{"compound": "ZrNb8", "space_group": "P-31m", "system": "(10-11) surface", "method": "r2SCAN", "WF [eV]": 3.95}
{"compound": "Sc3Hf3Os4Ir2", "space_group": "#25", "method": "r2SCAN", "r2SCAN electron-phonon resistivity at 300 K in the lowest-resistivity direction [micro-ohm cm]": 2.64}
{"compound": "Nd2MoO6", "space_group": "#15", "method": "r2SCAN", "E_form [eV atom⁻¹]": -3.14}
{"compound": "NaBaCu2Sb2", "space_group": "#164", "method": "r2SCAN+rVV10", "shear modulus [GPa]": 24, "Young's modulus E [GPa]": 59}
{"compound": "Lu6IrO12", "space_group": "#148", "method": "HSE06", "calculated minimum direct energy gap [eV]": 2.00}
{"compound": "CuHg2AlS4", "space_group": "#82", "method": "r2SCAN", "ion-clamped dielectric constant (r²SCAN)": 8.45}
{"compound": "LiMn3Ge2Te6", "space_group": "C2/m", "system": "(111) surface", "method": "r2SCAN", "WF [eV]": 4.64}
{"compound": "TaSe", "space_group": "R-3m", "method": "rev-vdW-DF2", "net magnetic moment μ [μB per atom]": 0.00}
{"compound": "PbTa2O6", "space_group": "Pm", "method": "r2SCAN", "E_form [eV atom⁻¹]": -2.75}
{"compound": "Cu2Ti3O8", "space_group": "#12", "method": "derived from displacements and Berry phases for the dielectric response (r2SCAN+U)", "lowest polar transverse optical phonon frequency ωTO [1/cm]": 108}
{"compound": "Li3Mg2In3", "space_group": "P-4m2", "method": "r2SCAN", "net magnetic moment μ [μB per atom]": 0.00}
{"compound": "ZnAl2GeN4", "space_group": "#31", "system": "temperature: 300", "method": "r2SCAN", "c-axis lattice thermal conductivity at 300 K from the Boltzmann transport equation with r2SCAN [W/(m·K)]": 76.79}